First-principles data

- Zr₃Ti₃NiAs₂ (zirconium titanium nickel arsenide) [P-62m]: r2SCAN volume 17.5 Å³/atom
- Ti₅MoMn₆ intermetallic [Immm]: r2SCAN volume 13.3 Å³/atom